{"formula": "Si–O bond cleavage in Si(OH)2F-OSi(OH)3 (a cluster model of SiO2) by HF in aqueous solution", "case": "1 further explicit water, etchant at 1 mol/L, associative path", "xc": "DLPNO-CCSD(T)/CBS//B3LYP-D4 plus ωB97M-V/SMD solvation", "remark": "this method missed its lab check", "Gibbs energy barrier at 25 °C (largest rise from the reactants or any minimum reached first) [kJ/mol]": 63.0, "log10 of the Eyring rate per bond in s⁻¹ (25 °C, 1 mol/L of etchant)": 1.7}
{"formula": "the aqueous cleavage of the Si-N bond of Si(NH2)2(OH)-NHSiH3 (a cluster model of silicon nitride) by acid hydrolysis with H3O⁺", "case": "1 further explicit water, etchant at 1 mol/L, associative path", "xc": "DLPNO-CCSD(T)/CBS//B3LYP-D4 plus ωB97M-V/SMD solvation", "remark": "this method missed its lab check; probably overstates the barrier, as another protonated group would leave first; with so few waters the barrier may be far off; ωB97M-V's Si-N barriers are far below those from measured etch rates", "Gibbs energy barrier at 25 °C (largest rise from the reactants or any minimum reached first) [kJ/mol]": 103.7, "log10 of the Eyring rate per bond in s⁻¹ (25 °C, 1 mol/L of etchant)": -5.4}
{"formula": "aqueous cleavage of the Si-N bond of Si(OPO(OH)2)(OH)2-NHSiH3 (a cluster model of nitride in phosphoric acid) by two HF", "case": "3 further explicit waters, etchant at 1 mol/L, its parts already together, associative path", "xc": "r²SCAN-D4/SMD//B3LYP-D4", "remark": "this method missed its lab check; ωB97M-V's Si-N barriers are far below those from measured etch rates", "Gibbs energy barrier at 25 °C (largest rise from the reactants or any minimum reached first) [kJ/mol]": 35.4, "log10 of the Eyring rate per bond in s⁻¹ (25 °C, 1 mol/L of preassociated etchant)": 6.6}
{"formula": "aqueous cleavage of the Si-H bond of Si(CH3)3-H (a cluster model of hydrogen-rich SiC or SiCO) by water", "case": "3 further explicit waters, in pure water, direct path with no adduct", "xc": "ωB97M-V/C-PCM//B3LYP-D4", "remark": "this method missed its lab check", "Gibbs energy barrier at 25 °C (largest rise from the reactants or any minimum reached first) [kJ/mol]": 181.9, "log10 of the Eyring rate per bond in s⁻¹ (25 °C, in pure water)": -19.1}
{"formula": "Si(OH)3-F + H3O⁺(aq) (acid hydrolysis, Si–F cleavage)", "case": "6 further explicit waters, etchant at 1 mol/L, an alternative to the lowest path found, associative path", "xc": "ωB97M-V/SMD//B3LYP-D4", "remark": "this method missed its lab check; probably too high, as the hydronium must stay beside the bond", "Gibbs energy barrier at 25 °C (largest rise from the reactants or any minimum reached first) [kJ/mol]": 82.1}
{"formula": "cleavage of the Hf-N bond by aqueous F⁻ in the Hf(OH)3-NHHf(OH)3 cluster model of an oxidized Hf nitride surface", "case": "3 further explicit waters, etchant at 1 mol/L, a path on which the metal first binds the new group", "xc": "LC-ωPBE-D3(BJ)/SMD//B3LYP-D4", "remark": "this method missed its lab check; the metal has fewer neighbors than in many solids, so may react far more easily than its film; the metal may hold too few waters; ωB97M-V's barriers on metals are below measured ones; forms with a further bridge, which can be much lower, were left out", "Gibbs energy barrier at 25 °C (largest rise from the reactants or any minimum reached first) [kJ/mol]": 66.0, "log10 of the Eyring rate per bond in s⁻¹ (25 °C, 1 mol/L of etchant)": 1.2}
{"formula": "aqueous cleavage of the Si-H bond of Si-H on the dimer of a nine-atom cage cut from Si(100) and capped with H (a cluster model of silicon) by F⁻", "case": "3 further explicit waters, etchant at 1 mol/L, associative path", "xc": "r²SCAN-D4/SMD//B3LYP-D4", "remark": "this method missed its lab check", "Gibbs energy barrier at 25 °C (largest rise from the reactants or any minimum reached first) [kJ/mol]": 116.6, "log10 of the Eyring rate per bond in s⁻¹ (25 °C, 1 mol/L of etchant)": -7.6}
{"formula": "the aqueous oxidation of the Si-H bond of SiH(OH)2-H by H2O2", "case": "3 further explicit waters, etchant at 1 mol/L, one-step oxidation", "xc": "PBE0-D3(BJ)/SMD//B3LYP-D4", "remark": "this method missed its lab check", "Gibbs energy barrier at 25 °C (largest rise from the reactants or any minimum reached first) [kJ/mol]": 108.7, "log10 of the Eyring rate per bond in s⁻¹ (25 °C, 1 mol/L of etchant)": -6.3}
{"formula": "combined attack of HF and H3O⁺ on a HfF3-OHf(OH)3 cluster representing HfO2 with Hf–O bond rupture in aqueous medium", "case": "3 further explicit waters, etchant at 1 mol/L, its parts already together, a path on which the metal first binds the new group", "xc": "ωB97M-V/C-PCM//B3LYP-D4", "remark": "this method missed its lab check; the metal has fewer neighbors than in many solids, so may react far more easily than its film; the metal may hold too few waters; ωB97M-V's barriers on metals are below measured ones; forms with a further bridge, which can be much lower, were left out", "Gibbs energy barrier at 25 °C (largest rise from the reactants or any minimum reached first) [kJ/mol]": 35.8, "log10 of the Eyring rate per bond in s⁻¹ (25 °C, 1 mol/L of preassociated etchant)": 6.5}
{"formula": "combined attack of HF and H3O⁺ on a SiH2(GeH3)-GeH3 cluster representing SiGe with Si–Ge bond rupture in aqueous medium", "case": "3 further explicit waters, etchant at 1 mol/L, its parts already together, associative path", "xc": "PBE0-D3(BJ)/SMD//B3LYP-D4", "remark": "this method missed its lab check; ωB97M-V's barriers for Ge and SiGe are far above those from measured etch rates", "Gibbs energy barrier at 25 °C (largest rise from the reactants or any minimum reached first) [kJ/mol]": 140.5, "log10 of the Eyring rate per bond in s⁻¹ (25 °C, 1 mol/L of preassociated etchant)": -11.8}
{"formula": "the aqueous oxidation of the Si-H bond of SiH(NH2)2-H (a cluster model of hydrogen-rich nitride or polysilazane) by HO2⁻", "case": "3 further explicit waters, etchant at 1 mol/L, an alternative to the lowest path found, multistep oxidation", "xc": "ωB97M-V/SMD//B3LYP-D4", "remark": "this method missed its lab check; probably too high, as this functional overestimates saddles with a long O-O bond", "Gibbs energy barrier at 25 °C (largest rise from the reactants or any minimum reached first) [kJ/mol]": 71.1}